compound  case  theory  remark  total electron-impact ionization cross section Q_ion(70 eV) [Å²]  total electron-impact ionization cross section Q_ion(100 eV) [Å²]  total electron-impact ionization cross section Q_ion(200 eV) [Å²]  total electron-impact ionization cross section Q_ion(500 eV) [Å²]  total electron-impact ionization cross section Q_ion(1000 eV) [Å²]
gaseous RuCl3  name: ruthenium trichloride  binary-encounter-Bethe (BEB) theory on G0W0 levels//ωB97X-D3(BJ)  not checked against measurements  15.4  14.9  11.7  6.86  4.14
gaseous Mo(SiMe3)F5  name: pentafluoro(trimethylsilyl)molybdenum  binary-encounter-Bethe (BEB) theory on G0W0 levels//ωB97X-D3(BJ)  not checked against measurements  21.7  22.2  18.9  11.8  7.35
gaseous MoHCl  name: chlorohydridomolybdenum  binary-encounter-Bethe (BEB) theory on G0W0 levels//ωB97X-D3(BJ)  not checked against measurements  10.4  9.83  7.57  4.36  2.62
gaseous AlMe2(hmds)  name: (bis(trimethylsilyl)amido)dimethylaluminium  binary-encounter-Bethe (BEB) theory on Hartree-Fock orbitals with an ωB97M-V threshold  not checked against measurements  33.8  32.6  25.4  14.6  8.81
gaseous Sb(SH)  name: (sulfanyl)antimony  binary-encounter-Bethe (BEB) theory on G0W0 levels//ωB97X-D3(BJ)  not checked against measurements  9.49  8.58  6.13  3.32  1.94
gaseous SeCl(NiPr2)  name: chloro(diisopropylamido)selenium  binary-encounter-Bethe (BEB) theory on G0W0 levels//ωB97X-D3(BJ)  not checked against measurements  27.8  26.7  20.7  11.9  7.18
gaseous GeBrI2  name: bromodiiodogermyl radical  binary-encounter-Bethe (BEB) theory on G0W0 levels//ωB97X-D3(BJ)  not checked against measurements  18.7  17.0  12.2  6.64  3.90
gaseous MnO  name: manganese monoxide  binary-encounter-Bethe (BEB) theory on G0W0 levels//ωB97X-D3(BJ)  not checked against measurements  6.10  6.17  5.36  3.46  2.19
gaseous Si(OMe)3(dmp)  name: (3-dimethylaminopropyl)trimethoxysilane  binary-encounter-Bethe (BEB) theory on G0W0 levels//ωB97X-D3(BJ)  not checked against measurements  35.0  34.3  27.5  16.3  9.90
gaseous SiPh(OMe)3  name: trimethoxy(phenyl)silane  binary-encounter-Bethe (BEB) theory on G0W0 levels//ωB97X-D3(BJ)  not checked against measurements  31.0  30.4  24.4  14.5  8.82
gaseous CoO  name: cobalt monoxide  binary-encounter-Bethe (BEB) theory on G0W0 levels//ωB97X-D3(BJ)  not checked against measurements  5.71  5.91  5.36  3.62  2.34
gaseous MoF4(NH2)  name: amidotetrafluoromolybdenum  binary-encounter-Bethe (BEB) theory on G0W0 levels//ωB97X-D3(BJ)  not checked against measurements  11.0  11.7  10.5  6.80  4.30
gaseous IrH(CO)2  name: dicarbonylhydridoiridium  binary-encounter-Bethe (BEB) theory on G0W0 levels//ωB97X-D3(BJ)  not checked against measurements  13.7  13.5  11.1  6.73  4.13
gaseous SiMe3(SMe)  name: (methanethiolato)trimethylsilane  binary-encounter-Bethe (BEB) theory on G0W0 levels//ωB97X-D3(BJ)  not checked against measurements  20.5  19.5  14.9  8.45  5.05
gaseous Pt(MeCp)HMe2  name: hydridodimethyl(methylcyclopentadienyl)platinum  binary-encounter-Bethe (BEB) theory on G0W0 levels//ωB97X-D3(BJ)  not checked against measurements  29.7  28.7  22.6  13.2  7.97
gaseous c-Si6H12  name: cyclohexasilane  binary-encounter-Bethe (BEB) theory on G0W0 levels//ωB97X-D3(BJ)  not checked against measurements  26.3  24.0  17.3  9.41  5.53